Compound & Symmetry & Case & Theory & Remark & Result \\
\hline
VCu$_3$P$_2$ & Cm & - & r2SCAN+rVV10 & - & volume 12.5 Å³/atom \\
Bi$_3$S$_5$ & P2$_1$/m & - & r2SCAN+rVV10 & - & formation energy -0.41 eV/atom \\
Ge$_2$WO$_5$ & C2 & - & r2SCAN & - & formation energy -1.72 eV/atom \\
Y4B3 & P-31m & - & r2SCAN & - & formation energy -0.36 eV/atom \\
Nb$_3$Fe$_8$Zn & P3m1 & - & PBEsol+DMFT at 600 K with a fixed double counting, paramagnetic & - & paramagnet's gap by DMFT 0.0 eV; largest instantaneous local moment along one axis by DMFT 2.66 μB; paramagnet's largest lasting local moment along one axis by DMFT 2.33 μB \\
Mn$_2$IrPd$_2$Cu & P4/mmm & - & r2SCAN & - & density 11.52 g/cm³; energy above competing phases 145 meV/atom; cohesive energy 4.53 eV/atom; states at Fermi level 0.52 per eV per atom \\
ZrAs2Se5 & P-3m1 & - & r2SCAN+rVV10 & - & net magnetic moment 0.00 μB/atom \\
Ba$_5$SrNd$_2$Fe$_4$O$_{15}$ & Cc & - & r2SCAN+U+rVV10 & 4f moments left out; the magnetic order is undecided & net magnetic moment 0.37 μB/atom \\
LiAl(SeO$_4$)$_2$ & C2 & (001)-oriented surface & r2SCAN & may be polar & surface energy 0.94 J/m2 \\
SnSiO4 & P21 & - & r2SCAN+rVV10 & - & density 4.82 g/cm³; energy above competing phases 56 meV/atom; cohesive energy 5.73 eV/atom \\
AgTaSb2S6 & P21 & - & r2SCAN+rVV10 & - & formation energy -0.55 eV/atom \\
Ti$_2$SnO$_6$ & P6$_3$/mcm & - & r2SCAN+rVV10 & - & computed least direct gap 2.14 eV \\